First-principles data

| Formula | Space group | Functional | Result |
|---|---|---|---|
| Ca2Zn3AlGe4 | P-4m2 | r²SCAN | average QTAIM charge of Ca 1.42 e; average QTAIM charge of Zn 0.04 e; average QTAIM charge of Al 1.54 e; average QTAIM charge of Ge -1.12 e |
| GaSnS2 | I4/mcm | r²SCAN | average QTAIM charge of Ga 1.28 e; average QTAIM charge of Sn 0.63 e; average QTAIM charge of S -0.95 e |
| YCoPdSi2 | I-4m2 | r²SCAN | average QTAIM charge of Y 1.74 e; average QTAIM charge of Co -0.27 e; average QTAIM charge of Pd -1.14 e; average QTAIM charge of Si -0.17 e |
| Sn3As2Te6 | R-3m | r2SCAN+rVV10 | average QTAIM charge of Sn 0.67 e; average QTAIM charge of As 0.18 e; average QTAIM charge of Te -0.40 e |